Crystal & Symmetry & Case & Theory & Result \\
\hline
LaPdSi & P-6m2 & +1.2% uniaxial strain along [1-100] & LAK & DOS near E_F (about ±0.2 eV) 0.687 states/eV per atom; avg. Fermi velocity v_F 4.185 10⁵ m/s; strain energy per atom 0.836 meV/atom; longitudinal stress in uniaxial tension (+) or compression (−) 0.984 GPa \\
SrZnIn2Sn & I4mm & - & HSE06 & DOS near E_F (about ±0.2 eV) 0.232 states/eV per atom \\
NbRuPd & P63/mmc & - & MS-PBEl & DOS near E_F (about ±0.2 eV) 0.618 states/eV per atom \\
Au4Ag2ZnCd & I4/mmm & +3% uniaxial strain along [110], other dimensions held & SCAN+rVV10 & DOS near E_F (about ±0.2 eV) 0.280 states/eV per atom \\
SrGa2B2N & #139 & at p = 5 GPa & r²SCAN+SOC & DOS near E_F (about ±0.2 eV) 0.186 states/eV per atom \\
rock-salt ScN & Fm-3m & -3% biaxial strain in the (110) plane & optB88-vdW & DOS near E_F (about ±0.2 eV) 0.026 states/eV per atom; strain energy per atom 31.73 meV/atom; ⟨σ_∥⟩ (tension positive) -15.50 GPa \\
WZn7 & #225 & - & LDA & DOS near E_F (about ±0.2 eV) 0.272 states/eV per atom \\
CaY3Pt4Cd2 & #5 & - & GAM & DOS near E_F (about ±0.2 eV) 0.580 states/eV per atom \\
HfZrCN & #109 & - & r²SCAN & DOS near E_F (about ±0.2 eV) 0.219 states/eV per atom \\
Pb4Bi2O & #139 & lattice parameters set to Ca4Bi2O values & r²SCAN+rVV10 & DOS near E_F (about ±0.2 eV) 0.199 states/eV per atom \\
BaCu2Ni & #160 & lattice parameters set to BaIr2Ni values & r²SCAN & DOS near E_F (about ±0.2 eV) 0.567 states/eV per atom; avg. Fermi velocity v_F 4.884 10⁵ m/s; Drude plasma energy ħω_p averaged over directions 4.553 eV; ħω_p,ab 5.235 eV; Drude plasma frequency for light polarized along c 2.720 eV; mean ρ_0 × λ over crystal directions 14.02 10⁻¹⁶ Ω m² \\
BaAgF6 & #166 & - & r²SCAN & DOS near E_F (about ±0.2 eV) 0.696 states/eV per atom \\